DFT results

crystal & case & method & remark & atomic s spin population ρ$_{s}$ in the PAW sphere [electrons] & l = 1 projected spin population in the atom's PAW augmentation sphere [electrons] & d-orbital spin population in the atom's PAW sphere [electrons] \\
\hline
a-InGaZnO$_{4}$ model prepared by cooling at 270 K/ps & In atom (neighbours O at 2.04, 2.09, 2.12 and 2.20 Å; nearest metal Ga at 3.26 Å; 2.16 Å from the defect) with the most spin in its sphere at an O vacancy (charge +1; the missing O was bonded to 2 In and 2 Zn; nearest metals Zn at 1.9 Å, In at 2.2 Å, In at 2.3 Å, Zn at 2.5 Å and Zn at 3.2 Å) & DFT-r2SCAN & a learned potential made the glass; this form is never the stable one in HSE06 & 0.051 & 0.028 & 0.007 \\